Computed values

At the AM05 level, fcc iridium (0 0 1) in Fm3̄m, cubic (9.7 Å film) shows an electronic DOS in a window of about ±0.2 eV centered on the Fermi energy of 1.070 states/eV per atom.
At the r2SCAN level, L11 NiCu (112̄0) in R3̄m, rhombohedral (8.7 Å film) shows an electronic DOS in a window of about ±0.2 eV centered on the Fermi energy of 1.038 states/eV per atom.
According to r2SCAN, IrTiSi₂ in P2₁/m, monoclinic has an electronic DOS in a window of about ±0.2 eV centered on the Fermi energy of 0.478 states/eV per atom.
At the PBE level, B31 nickel monosilicide (1 0 0) (10.4 Å film) shows an electronic DOS in a window of about ±0.2 eV centered on the Fermi energy of 0.400 states/eV per atom.